Within DFT (PBEsol), NaAg<sub>3</sub>HfTe<sub>4</sub> (P-43m, cubic) is found to have a K<sub>0</sub> of 32 GPa.
TiSiO4 (Cmmm) was studied in DFT (PBEsol), where its K<sub>0</sub> equals 256 GPa.
CdHg<sub>2</sub>ZnS<sub>4</sub> (Ama2, orthorhombic) was studied in SevenNet-0 (machine-learned potential), where its K<sub>0</sub> equals 52 GPa.
In4GaP4Sb (Imm2) was studied in r2SCAN meta-GGA, where its K<sub>0</sub> equals 65 GPa.
Ir<sub>2</sub>Rh<sub>4</sub>Al<sub>3</sub>Sn<sub>3</sub> (Pmmm, orthorhombic) was studied in DFT (PBEsol), where its K<sub>0</sub> equals 192 GPa.
Within PET-OMAD-S (machine-learned potential), Na<sub>4</sub>Al<sub>4</sub>As<sub>3</sub>P (P1, triclinic) is found to have a K<sub>0</sub> of 36 GPa.
Within PET-OMat-S (machine-learned potential), NiIr3Ga4 (Im-3m) is found to have a K<sub>0</sub> of 194 GPa.
Within PET-OMAD-S (machine-learned potential), YAu<sub>4</sub>Hg<sub>2</sub> (I4/mmm, tetragonal) is found to have a K<sub>0</sub> of 115 GPa.
CaNiSi<sub>2</sub> (Cmmm, orthorhombic) was studied in HISS, where its K<sub>0</sub> equals 106 GPa.
Mn<sub>3</sub>Ir (Pm-3n, cubic) was studied in MACE-MPA-0 (machine-learned potential) (remark: not the ground state), where its K<sub>0</sub> equals 184 GPa.
silicon(IV) selenide (P-3m1, trigonal) was studied in PET-MAD-S 1.6+D3(BJ) (machine-learned potential), where its K<sub>0</sub> equals 40 GPa.
AuSnSb (P2<sub>1</sub>3, cubic) was studied in PET-MAD-S 1.6 (machine-learned potential), where its K<sub>0</sub> equals 86 GPa.
Within DFT (PBEsol), FeAu (P4/mmm) is found to have a K<sub>0</sub> of 175 GPa.
ordered CdSe₀.₂₅S₀.₂₅Te₀.₅ (#39) was studied in DFT (PBEsol), where its K<sub>0</sub> equals 48 GPa.
Cs<sub>2</sub>FeF<sub>5</sub> (P4/mmm, tetragonal) was studied in PET-OMat-S (machine-learned potential), where its K<sub>0</sub> equals 21 GPa.
InGaAsSb (P4/mmm) was studied in DFT (PBEsol), where its K<sub>0</sub> equals 66 GPa.